Calculated properties

TiCu2Ag2Al (space group Amm2) by LAK (remark: doubtful: it includes the strain energy of another functional's geometry) → ΔEf 0.04 eV/atom
Ag3AuS2 (space group C2/c), neutral Ag vacancy (12-fold site), 24-atom cell, from the pure elements by SevenNet-l3i5 (machine-learned potential) → formation energy -0.01 eV
WMoS3Se (space group C2/m), ultrathin sheet, 2-layer-thick film by HSE06+D3(BJ) → E_vac − E_CBM 4.25 eV
YHBrI (space group P63mc), ultrathin sheet, thickness 1 layer by optB88-vdW (remark: doubtful) → ionization potential 6.35 eV
VAl5 (space group P6322), (10-10) surface, 4.2 Å film by HSE06 (remark: doubtful: it includes the strain energy of another functional's geometry) → specific surface energy 1.45 J/m^2
Pd3CuGa2 (space group Ibam) by r2SCAN → ΔEf -0.50 eV/atom
AgBi2O3F (space group P21/m), (010) surface, 7.1 Å film by r2SCAN → computed energy band gap 2.49 eV
Nb3Ga2C(001) surface (space group P4132), 3.5-Å-thick slab by SOGGA → work function 3.83 eV
Co2ZnGe (space group P4/mmm) by PBEsol → average volume per atom 11.4 Å³ per atom
Sr2In2O5, (100) surface slab, thickness ≈ 14 Å, indices referred to the ordered cell, Pb substituted for the outermost Sr by PBEsol → ionization potential 4.89 eV
TaVFe (space group P4/nbm) by LDA (remark: doubtful: it includes the strain energy of another functional's geometry) → ΔEf -0.09 eV/atom
MgZrIrIn(110) surface (space group F-43m), 9.3-Å-thick slab by r2SCAN → work function 3.82 eV
BaRuP(101) surface (space group P4/nmm), 3.7-Å-thick slab by HSE06 → work function 3.51 eV
At (space group Cmce), ultrathin sheet, 4-layer-thick film by PBEsol+D3(BJ) → E_vac − E_CBM 5.10 eV
BaSrAgB2S6 (space group Cm) by LDA → near-Fermi-level density of states (DOS, window half-width ≈ 0.4 eV) 0.188 states/eV per atom
CsHg2GaTe4 (space group I222) by r2SCAN (remark: doubtful) → directionally averaged hole effective mass (harmonic mean) 0.921 m₀